Task: estimate the PBEsol result for CaPbTi2O6 (Pmc21, No. 26).
Answer: crystal density 6.24 g/cc and decomposition energy (negative if stable) 17 meV/atom

Task: estimate the r²SCAN result for Co2GaGe (Fm-3m, No. 225).
Answer: crystal density 9.17 g/cc, decomposition energy (negative if stable) 87 meV/atom, energy of cohesion 4.10 eV per atom and electronic density of states at the Fermi level N(EF) 0.31 per eV per atom

Q: What does r²SCAN give for Ti5Re4Al (P4/m, No. 83)?
A: The crystal density is 11.05 g/cc, the decomposition energy (negative if stable) is 16 meV/atom, the energy of cohesion is 6.21 eV per atom and the electronic density of states at the Fermi level N(EF) is 0.64 per eV per atom.

Q: What does r²SCAN give for Hg2ZnSe3 (Imm2, No. 44)?
A: The crystal density is 7.20 g/cc, the decomposition energy (negative if stable) is 14 meV/atom, the energy of cohesion is 2.11 eV per atom and the electronic density of states at the Fermi level N(EF) is 0.00 per eV per atom.

Q: What does PBEsol give for TiCuSiAs (P4/nmm, No. 129)?
A: The crystal density is 6.28 g/cc, the decomposition energy (negative if stable) is 17 meV/atom and the electronic density of states at the Fermi level N(EF) is 0.26 per eV per atom.

Task: estimate the r²SCAN result for AgIn3P2Te2 (P-4m2, No. 115).
Answer: crystal density 5.39 g/cc, decomposition energy (negative if stable) 26 meV/atom and energy of cohesion 3.02 eV per atom

Q: What does r²SCAN give for HoPtGe (Pnma)?
A: The crystal density is 12.57 g/cc, the decomposition energy (negative if stable) is 6 meV/atom and the electronic density of states at the Fermi level N(EF) is 0.38 per eV per atom.

Q: What does r2SCAN+U give for Mg2CoNb2O8 (C2/c, No. 15)?
A: The crystal density is 4.86 g/cc and the decomposition energy (negative if stable) is 15 meV/atom.